Calculations on a surface Hf atom (bonded to 6 O, and to 2 F of the adsorbate; 1.3 Å below the adsorbate-free surface's top heavy atom) beside the adsorbed product of the step MoF6 → MoF5* + F* on bare m-HfO2(-111) surface (coverage 0.76 × 10¹⁴ cm⁻²) with HSE06 ΔSCF on r²SCAN+rVV10 geometries (remark: its lab check passed, but had no case like this; its calibration, in a metal, may not carry over; the product may have lower forms; less sure for a transition metal in a compound) yield a core-level Hf 4f7/2 binding energy (from the vacuum level of the adsorbate-free surface, calibrated to one measured line) of 21.84 eV.